{"compound": "monoclinic SnGe₃Se₃Te", "space_group": "Pm", "method": "r2SCAN+rVV10", "hole mass (harmonic mean over directions) [m_e]": 0.384}